{"formula": "CsAu3O2", "sg": "P-3m1", "xc": "HSE06+D3(BJ)", "computed smallest direct gap [eV]": 3.093}